First-principles data

| Formula | Symmetry | Functional | Excess of the least direct gap over the band gap by DD-r2SCANH [eV] |
|---|---|---|---|
| Rb2CdSiSe4 | I-42m | DD-r2SCANH with spin-orbit coupling | 0.00 |
| orthorhombic YAlN2 | Pna21, no. 33 | DD-r2SCANH with spin-orbit coupling | 0.08 |
| monoclinic ZrSnO4 | P2/c, no. 13 | DD-r2SCANH with spin-orbit coupling | 0.18 |
| tetragonal Ag2GaAlTe4 | I-4, no. 82 | DD-r2SCANH with spin-orbit coupling | 0.00 |
| Tl3BO3 | P63/m | DD-r2SCANH with spin-orbit coupling | 0.21 |
| pyrochlore Y2Ge2O7 | - | DD-r2SCANH with spin-orbit coupling | 0.09 |
| monoclinic Mg2HgTe3 | Cc, no. 9 | DD-r2SCANH with spin-orbit coupling | 0.00 |
| Ag2GeS3 | Cmc21 | DD-r2SCANH with spin-orbit coupling | 0.16 |
| Ga2Si2O7 | P-1 | DD-r2SCANH with spin-orbit coupling | 0.24 |
| monoclinic Ga2Ge2O7 | P21/c, no. 14 | DD-r2SCANH with spin-orbit coupling | 0.00 |
| half-Heusler TiPdSn | F-43m | DD-r2SCANH with spin-orbit coupling | 0.79 |
| β-Ga2Se3 | Cc | DD-r2SCANH with spin-orbit coupling | 0.00 |
| orthorhombic NaInS2 | Pna21, no. 33 | DD-r2SCANH with spin-orbit coupling | 0.00 |
| tetragonal Ba3Hf2O7 | I4/mmm, no. 139 | DD-r2SCANH with spin-orbit coupling | 0.05 |
| orthorhombic BaCdO2 | Pnma, no. 62 | DD-r2SCANH with spin-orbit coupling | 0.11 |
| cubic HgCd3Te4 | P-43m, no. 215 | DD-r2SCANH with spin-orbit coupling | 0.00 |
| tetragonal Ga3AlP4 | I-42m, no. 121 | DD-r2SCANH with spin-orbit coupling | 0.04 |
| orthorhombic Bi2I4O13 | P212121, no. 19 | DD-r2SCANH with spin-orbit coupling | 0.00 |
| hexagonal W3MoSe8 | P-6m2, no. 187 | DD-r2SCANH with spin-orbit coupling | 0.07 |
| Mg2SeS | P-4m2 | DD-r2SCANH with spin-orbit coupling | 0.00 |
| HfSiO4 | I41/amd | DD-r2SCANH with spin-orbit coupling | 0.40 |
| Ca2MgGe2O7 | P-421m | DD-r2SCANH with spin-orbit coupling | 0.10 |
| orthorhombic Zn2TaN3 | Cmc21, no. 36 | DD-r2SCANH with spin-orbit coupling | 0.06 |
| pinchite (Hg5O4Cl2) | - | DD-r2SCANH with spin-orbit coupling | 0.12 |
| LiAgTiF6 | P321 | DD-r2SCANH with spin-orbit coupling | 0.00 |
| YHO | R-3m | DD-r2SCANH with spin-orbit coupling | 0.90 |
| tetragonal double perovskite Ba2YTaO6 | - | DD-r2SCANH with spin-orbit coupling | 0.00 |
| tetragonal Mg3CdTe4 | P-4m2, no. 115 | DD-r2SCANH with spin-orbit coupling | 0.00 |
| triclinic SrCaYBiO6 | P-1, no. 2 | DD-r2SCANH with spin-orbit coupling | 0.19 |
| hexagonal Ca2CuZn2P3 | P63/mmc, no. 194 | DD-r2SCANH with spin-orbit coupling | 0.35 |
| scheelite-type NaTcO4 | I41/a | DD-r2SCANH with spin-orbit coupling | 0.00 |
| monoclinic CaAl2O4 | P21, no. 4 | DD-r2SCANH | 0.11 |